At the r²SCAN level, LaMgAu2Ga2 in P-3m1 shows an absolute value of the nuclear quadrupole coupling constant of magnesium of 1.40 MHz, a position of the highest-frequency peak in the magnesium NQR spectrum of 0.420 MHz, an electric field gradient Vzz at Ga of 6.44 ×10²¹ V/m², a Ga quadrupolar asymmetry parameter ηQ of 0.00, an absolute value of the nuclear quadrupole coupling constant of gallium of 26.6 MHz and a position of the highest-frequency peak in the gallium NQR spectrum of 13.3 MHz. At the HSE06 level, MnTl₂SiS₄ in C2/c shows a theoretical band-gap energy of 2.9 eV. At the r²SCAN level, Pd₂Ni₂TiZrHfAs₄ in Pm shows an electric field gradient Vzz at Hf of -4.74 ×10²¹ V/m², a Hf quadrupolar asymmetry parameter ηQ of 0.12, an absolute value of the nuclear quadrupole coupling constant of hafnium of 386 MHz, a position of the highest-frequency peak in the hafnium NQR spectrum of 82.6 MHz, an electric field gradient Vzz at Zr of -4.88 ×10²¹ V/m² and a Zr quadrupolar asymmetry parameter ηQ of 0.84. According to r²SCAN, ScAu₈Ga₂ intermetallic in C2/m has a mean Bader atomic volume of scandium of 10.1 Å3, a mean Bader atomic volume of gold of 20.4 Å3 and a mean Bader atomic volume of gallium of 12.8 Å3.